First-principles data

With DFT (PBE), we obtain for a sheet of WSeTe a mean in-plane Young's modulus of the sheet of 101.4 N/m.

Calculations on an ultrathin sheet of MoO$_2$ with DFT (PBE) yield a mean in-plane Young's modulus of the sheet of 202.0 N/m.

With DFT (PBEsol), we obtain for an ultrathin sheet of PtSe$_2$ a mean in-plane Young's modulus of the sheet of 67.93 N/m.

Calculations on an ultrathin sheet of WMoSe$_4$ with GFN1-xTB (tight binding) yield a mean in-plane Young's modulus of the sheet of 90.09 N/m.

Calculations on a sheet of ZnCl2 with PET-OMat-S (machine-learned potential) yield a mean in-plane Young's modulus of the sheet of 29.56 N/m.

Calculations on an ultrathin sheet of BSb with RPBE yield a mean in-plane Young's modulus of the sheet of 85.70 N/m.

With DFT (PBE), we obtain for an ultrathin sheet of CdSe a mean in-plane Young's modulus of the sheet of 23.40 N/m.

Calculations on an ultrathin sheet of SbVC$_2$ with rev-vdW-DF2 yield a mean in-plane Young's modulus of the sheet of 129.6 N/m.

With PET-OMat-S (machine-learned potential), we obtain for an ultrathin sheet of Zr$_2$N$_2$ClBr a mean in-plane Young's modulus of the sheet of 121.5 N/m.

Calculations on an ultrathin sheet of HfTeSe with DFT (PBEsol) yield a mean in-plane Young's modulus of the sheet of 59.50 N/m.

Calculations on an ultrathin sheet of CdCl$_2$ with PET-MAD-S 1.6 (machine-learned potential) yield a mean in-plane Young's modulus of the sheet of 27.40 N/m.

Calculations on an ultrathin sheet of SnSeTe with PET-OMAD-S (machine-learned potential) yield a mean in-plane Young's modulus of the sheet of 33.91 N/m.

With DFT (PBE), we obtain for an ultrathin sheet of ZnSe a mean in-plane Young's modulus of the sheet of 55.47 N/m.

Calculations on an ultrathin sheet of CdI$_2$ with DFT (PBE) yield a mean in-plane Young's modulus of the sheet of 20.68 N/m.

Calculations on a sheet of Ge2Sc2S5 with DFT (r2SCAN) yield a mean in-plane Young's modulus of the sheet of 161.1 N/m.

Calculations on an ultrathin sheet of CoCl$_2$ with DFT-LDA yield a mean in-plane Young's modulus of the sheet of 32.39 N/m and a largest spin moment on one atom of 2.417 μB.

Calculations on an ultrathin sheet of MoS$_2$ with DFT (PBEsol) yield a mean in-plane Young's modulus of the sheet of 134.5 N/m.

With DFT (PBEsol), we obtain for a sheet of InS a mean in-plane Young's modulus of the sheet of 28.08 N/m.

Calculations on an ultrathin sheet of SnO$_2$ with PET-OMAD-S+D3(BJ) (machine-learned potential) yield a mean in-plane Young's modulus of the sheet of 121.3 N/m.

With DFT-LDA, we obtain for a sheet of SnGeS2Se2 a mean in-plane Young's modulus of the sheet of 71.91 N/m.

With DFT (PBEsol), we obtain for a sheet of MnCl2 (remark: not the ground state) a mean in-plane Young's modulus of the sheet of 32.90 N/m and a largest spin moment on one atom of 4.327 μB.

With optB88-vdW, we obtain for an ultrathin sheet of MoSSe a mean in-plane Young's modulus of the sheet of 112.2 N/m.

With DFT (PBEsol), we obtain for a sheet of TaS2 a mean in-plane Young's modulus of the sheet of 100.9 N/m.

With PET-MAD-S 1.6+D3(BJ) (machine-learned potential), we obtain for an ultrathin sheet of BAs a mean in-plane Young's modulus of the sheet of 121.4 N/m.